Computed values

Al5Sb3Te3 (Pmm2) | hybrid DFT (HSE06) | magnetization M: 0.0 μB per atom